DFT results

Task: estimate the r2SCAN+rVV10 result for the band of the C-H stretch of CH3 bonded to C (the lower in wavenumber of 2 such; one mode per cell) at the reacting site after the step ZnEt2 → ZnEt* + Et* on (2×2)-O/Ru(0001), 0.25 ML in hcp hollow sites (in-plane cell area of 1.0 nm²) (remark: such values missed their lab check in r2SCAN+rVV10; the product may have lower forms).
Answer: harmonic wavenumber 2638 cm-1, anharmonic wavenumber (Morse estimate) 2506 cm-1 and harmonic wavenumber with D in place of H 1927 cm-1

Q: What does HSE06 ΔSCF on r2SCAN+rVV10 geometries give for an F atom (bonded to Mo; F-Mo 1.81 Å; one of 2 alike) of intact adsorbed MoF6 on bare monoclinic HfO2(001) (coverage 0.95 per nm²) (remark: its lab check passed, but had no case like this; the surface is metastable, as it has a lower form; partly dissociated, with a bond stretched by over 18%; at best metastable, as a reacted form is lower; a bond of the surface opens; less sure, as electrons probably drifted into a level that the hole pulls down)?
A: The core-level F 1s binding energy (from the vacuum level of the adsorbate-free surface, calibrated to one measured line) is 691.40 eV.

Task: estimate the r2SCAN ΔSCF on r2SCAN+rVV10 geometries result for a C atom (in C2H6Ga; bonded to 3 H and Ga; one of 2 alike) of the adsorbed product of the step O-H* + GaMe3 → O-GaMe2* + CH4 on Ge(100)-(2×1) with every dimer capped by one OH and one H, the OH groups aligned on one side of the row (adsorbate coverage of 0.78 per nm²) (remark: its lab check passed, but had no case like this; the product may have lower forms).
Answer: core-level C 1s binding energy (from the vacuum level of the adsorbate-free surface, calibrated to one measured line) 288.32 eV

Q: What does r2SCAN + transition-state theory with a kT/h prefactor give for near-interface V_O, SiO2 on Si-strained Si0.75Ge0.25(001) (5.7 Å into the amorphous SiO2 from interface 1, total charge +1, reaction: Si-H-Si → Si-Si + H on a nearby anion) (remark: one path at one site in one model; the products have a lower arrangement; not checked against measurements)?
A: The log10 of the zero-point-corrected reverse rate per second (at 125 °C) is -3.1 and the log10 of the zero-point-corrected reverse rate per second (at 400 °C) is 3.7.

Q: What does r2SCAN+rVV10 give for the reaction Al-N + H2S → Al-SH + H-N of one molecule with one Al-N bond in amorphous-phase AlN (one representative scissile bond (1.97 Å), attacked Al centre bound to 4 N, leaving-group N bound to 4 Al at 89°, 107° and 112° to the scissile bond) (remark: this method missed its lab check on reaction energies; a learned potential made the glass; other bonds change too; the search is unsure in glasses with a metal; the molecule falls apart with no barrier)?
A: The free energy of reaction (each gas at 1 bar, 25 °C) is 5.15 eV, the free energy of reaction (each gas at 1 bar, 400 °C) is 5.86 eV and the free energy of reaction (each gas at 1 bar, 900 °C) is 6.78 eV.

Q: What does LAK on r2SCAN geometries give for an O atom (bonded to 2 In and 2 Zn; 3.76 Å from the defect) at interstitial H (charge -1; as a hydroxyl; nearest metals Zn at 2.6 Å, Zn at 2.7 Å, Ga at 2.7 Å, In at 2.8 Å and Ga at 2.9 Å) in amorphous multicomponent oxide with In, Ga and Zn cations in a mole ratio of 1:3:2 (remark: such values missed their lab check; a learned potential made the glass; metals trap two of the electrons, and in HSE06 such forms are almost never as stable as charge +1)?
A: The quadrupole coupling C_Q of ¹⁷O is -1.50 MHz.

Q: What does transition-state theory on HSE06-D3(BJ)//r2SCAN+rVV10 give for the reaction B(CH3)3(g) → B(CH3)2* + CH3* (dissociative adsorption) at the two atoms of one dimer (bare Si and bare Si) on otherwise Cl-passivated Si(001)-(2 × 1) surface (in-plane supercell area of 2.36 nm²) (remark: r2SCAN+rVV10 missed its lab check on barriers)?
A: The log10 of the rate of crossing the barrier in s⁻¹ (from the gas at 1 Torr, per free site, 400 °C) is 3.0, the log10 of the rate of crossing the barrier in s⁻¹ (from the gas at 1 Torr, per free site, 600 °C) is 2.6, the log10 of the rate of crossing the barrier in s⁻¹ (from the gas at 1 Torr, per free site, 800 °C) is 2.4, the log10 of the rate of crossing the barrier in s⁻¹ (from the gas at 1 Torr, per free site, 1000 °C) is 2.3, the log10 of the rate constant of crossing the barrier in s⁻¹ (from the adsorbed state, 400 °C) is 9.8 and the log10 of the rate constant of crossing the barrier in s⁻¹ (from the adsorbed state, 600 °C) is 10.0.

Task: estimate the BEEF-vdW on rescaled rev-vdW-DF2 geometries result for S_Ti in C49-TiSi2(021) (Si termination, site depth 4.2 Å) (axes a < c < b, S relaxes off the site) (remark: the same calculation in rev-vdW-DF2 missed its lab check on pure metals; the real surface would probably be partly covered by its own adatoms).
Answer: substitution energy (S taken from gaseous H2S minus H2, Ti returned to solid Ti) 4.51 eV

Task: estimate the r²SCAN result for an O atom (bonded to 1 In and 2 Ga; 2.52 Å from the defect) at an O vacancy with one H 2.1 Å away (charge -1; as H on metal; the missing O was bonded to 2 Ga and 1 Zn; the metals nearest to the vacant site are Ga at 1.4 Å, Ga at 1.4 Å, Zn at 1.9 Å, Ga at 3.8 Å and In at 3.8 Å) in InGaZnO4 (amorphous, low density, 5.24 g/cm³) (remark: not checked against measurements; a learned potential made the glass; metals trap two of the electrons, and in HSE06 such forms are almost never as stable as charge +1; without the cell's charged background, about 0.2 eV higher per unit of positive charge; with the core hole its sign may differ).
Answer: initial-state O 1s binding-energy shift (relative to its element's mean in the defect-free film) -0.18 eV and initial-state O 1s binding-energy shift (relative to the same atom without the defect) -0.22 eV

Task: estimate the r2SCAN (VASP) result for interstitial B at the coherent twin boundary on (111) in Al (Fm-3m) (vs. its ground-state site in the bulk crystal) (remark: not checked against measurements).
Answer: site energy (1.2 Å from the fault's middle, beside 6 Al) -0.240 eV and site energy (3.5 Å from the fault's middle, beside 6 Al) -0.003 eV

Task: estimate the RPBE ΔSCF on r2SCAN+rVV10 geometries result for a surface Cu atom (bonded to H and 9 Cu, and to C of the adsorbate; 0.4 Å above the adsorbate-free surface's top heavy atom) beside the adsorbed product of the step C5H5* → C5H4* + H* (earlier: Cp is adsorbed alone) on clean Cu(111) surface (adsorbate coverage of 1.14 per nm²) (remark: its lab check passed, but had no case like this; the product may have lower forms).
Answer: core-level Cu 2p3/2 binding energy (from the Fermi level, calibrated to one measured line) 932.60 eV and core-level Cu 2p3/2 binding-energy shift (relative to the substrate's own line) -0.21 eV

Q: What does DD-PBE0 on r2SCAN geometries give for one Au interstitial in carbon-doped oxide (SiCOH) with one in four bridges being CH2 (net charge +2, Fermi energy at midgap, cell average over ground-state sites) (remark: not checked against measurements; the glass is a bond-switching model; charge or spin leaves the guest in some cells; this method may prefer other sites)?
A: The solution energy (against a free Au atom) is 3.45 eV.

Task: estimate the HSE06 on r2SCAN geometries result for an O atom (bonded to 3 Ga; 3.23 Å from the defect) at interstitial H (charge -1; as a hydroxyl; nearest metals In at 2.5 Å, Ga at 2.6 Å, Ga at 2.6 Å, In at 3.0 Å and Ga at 3.2 Å) in a-In-Ga-O (cation ratio In:Ga = 1:5) (remark: such values missed their lab check; a learned potential made the glass; metals trap two of the electrons, and in HSE06 such forms are almost never as stable as charge +1).
Answer: quadrupole coupling C_Q of ¹⁷O 5.96 MHz

Task: estimate the HSE06-D3//r2SCAN+rVV10 result for SiH3(NMe2) adsorbed on α-cristobalite SiO2(101) with 4.9 Cl per nm² (associative (non-dissociative) adsorption at 0.61 nm⁻²) (remark: not checked against measurements).
Answer: adsorption energy (negative if bound) -0.44 eV

Task: estimate the ωB97M-V/C-PCM//B3LYP-D4 result for the Al-N hydrolysis step in acidic wet etching of AlN (modeled by the AlF2(H2O)-NHAl(OH)2(H2O) cluster) with aqueous H3O⁺ (hydrolysis reaction, 3 additional explicit waters, etchant concentration 1 mol/L) (remark: this method missed its lab check; the metal has fewer neighbors than in many solids, so may react far more easily than its film; the metal may hold too few waters; ωB97M-V's barriers on metals are below measured ones; forms with a further bridge, which can be much lower, were left out).
Answer: Gibbs energy barrier at 25 °C (largest rise from the reactants or any minimum reached first) 52.7 kJ/mol and log10 of the Eyring rate per bond in s⁻¹ (25 °C, 1 mol/L of etchant) 3.6

Task: estimate the PBEsol on r2SCAN+rVV10 geometries result for a free-standing (101) film of 6 cation layers cut from tetragonal (P42/nmc) HfO2 (indexed on a 3.6 × 3.6 × 5.2 Å cell, with 2 H2O taken up on each face, doped with 1 Ti for Hf per 45 Å² cell, dopants in the middle layers) (remark: not checked against measurements; sensitive to the arrangement of H; its sign can depend on which middle layer the dopants took).
Answer: change on doping in the vacuum-level step (face with the higher vacuum level before doping minus face with the lower vacuum level before doping) -0.32 eV